Computed values

Cu₄Ni₅ [P-3m1]
functional: r2SCAN meta-GGA
remark: the magnetic order is undecided
magnetic moment: 0.38 μB/atom